Computed values

| crystal | symmetry | system | theory | density of states within about 0.4 eV of the Fermi level [states/eV per atom] |
|---|---|---|---|---|
| Mo2NbSSe5 | - | 2D slab | rMS-RPBEl | 0.357 |
| Sc6P2Te3S | P-1, triclinic | Se_P defect, 1 in every 6 substituted | PBEsol | 0.452 |
| Ga6Mg2Ba | Immm, orthorhombic | In_Ga defect (3-fold site), 1 in every 24 substituted | GAM | 0.358 |
| TaGe2 | P3_212, trigonal | Li_Ge defect, 1 in every 18 substituted | r2SCAN | 0.281 |